Simulation summary

## BiTeCl in P63mc, +1.5% uniaxial strain along [0001]
rVV10 results
harmonic average of the effective mass of holes over crystal directions: 0.681 m_0
strain energy: 0.485 meV/atom
σ_uniaxial (tensile > 0): 0.302 GPa

## HfSiO4 in P2/c, at 8 GPa
DFT (PBEsol) results
remark: doubtful
harmonic average of the effective mass of holes over crystal directions: 1.913 m_0

## PbMgS2 in P3m1
rev-vdW-DF2 results
harmonic average of the effective mass of holes over crystal directions: 0.657 m_0

## Ca2BiTaO6 in Pmm2
vdW-DF-C09 results
harmonic average of the effective mass of holes over crystal directions: 1.150 m_0

## half-Heusler ScPdSb
DFT (r2SCAN) results
harmonic average of the effective mass of holes over crystal directions: 0.267 m_0

## Ag2MgHgAs2S6 in P1, -0.75% uniaxial strain along [100]
DFT (PBEsol) results
harmonic average of the effective mass of holes over crystal directions: 0.871 m_0
strain energy: 0.221 meV/atom
σ_uniaxial (tensile > 0): -0.424 GPa

## Y2TaNbO8 in C2
RPBE results
harmonic average of the effective mass of holes over crystal directions: 1.847 m_0

## Sr2CaZr2O7 in I4mm, on the lattice of Sr2CaTi2O7
DFT (r2SCAN) results
harmonic average of the effective mass of holes over crystal directions: 1.335 m_0

## NaLiAl2S4 in C2221
DFT (PBEsol) results
harmonic average of the effective mass of holes over crystal directions: 1.081 m_0
polycrystalline shear modulus in the Voigt-Reuss-Hill approximation: 12.28 GPa
aggregate Young's modulus Y (VRH): 33.02 GPa
ν_H: 0.344
polycrystalline longitudinal sound velocity: 5.045 km s⁻¹

## Ge2HfZrO6 in I4mm, at 6 GPa
DFT (r2SCAN) results
harmonic average of the effective mass of holes over crystal directions: 0.664 m_0

## LaLuAl2O6 in I-42m
DFT (PBEsol) results
harmonic average of the effective mass of holes over crystal directions: 1.057 m_0

## K2Ag2SeTe in P4mm
DFT (LDA) results
remark: doubtful
harmonic average of the effective mass of holes over crystal directions: 0.230 m_0

## W2Mo2S7Se in Pm, -0.8% biaxial strain in the (001) plane
PBE+D3(BJ) results
harmonic average of the effective mass of holes over crystal directions: 0.761 m_0
strain energy: 2.184 meV/atom
mean in-plane stress σ_∥ (positive = tensile): -2.328 GPa

## GeSi15 in P3m1, +1.2% shear strain between [0001] and [11-20]
GFN1-xTB (tight binding) results
remark: doubtful: the gap is so narrow that the bands may be inverted
harmonic average of the effective mass of holes over crystal directions: 0.377 m_0

## ZrTiO4 in Cmmm, -1% biaxial strain in the (001) plane
DFT (PBEsol) results
harmonic average of the effective mass of holes over crystal directions: 1.864 m_0

## K5AgSe3 in P-62m
MS2 results
remark: doubtful
harmonic average of the effective mass of holes over crystal directions: 4.312 m_0

## InGaS3 in R32
DFT (PBEsol) results
harmonic average of the effective mass of holes over crystal directions: 0.623 m_0

## Y3In5N8 in Cmm2
DFT (PBE) results
remark: doubtful
harmonic average of the effective mass of holes over crystal directions: 0.528 m_0

## ZnCdSe2 in P3m1, +1.2% biaxial strain in the (0001) plane
DFT (r2SCAN) results
harmonic average of the effective mass of holes over crystal directions: 0.306 m_0

## InB2AlP4 in Amm2, +2% uniaxial strain along [001], other dimensions held
AM05 results
remark: doubtful: the gap is so narrow that the bands may be inverted
harmonic average of the effective mass of holes over crystal directions: 0.270 m_0

## LiNbO3-type ZnGeO3 in R3c, +2% biaxial strain in the (0001) plane, other dimensions held
DFT (PBEsol) results
harmonic average of the effective mass of holes over crystal directions: 3.036 m_0
strain energy: 12.02 meV/atom
mean in-plane stress σ_∥ (positive = tensile): 10.08 GPa

## SnGeSi2O8 in Pm, +1.5% biaxial strain in the (001) plane, other dimensions held
DFT (PBEsol) results
harmonic average of the effective mass of holes over crystal directions: 1.379 m_0
strain energy: 7.305 meV/atom
mean in-plane stress σ_∥ (positive = tensile): 8.213 GPa

## SnC in P63mc
DFT (PBE) results
harmonic average of the effective mass of holes over crystal directions: 0.183 m_0

## In2AlAs2Sb in Imm2
DFT (r2SCAN) results
harmonic average of the effective mass of holes over crystal directions: 0.096 m_0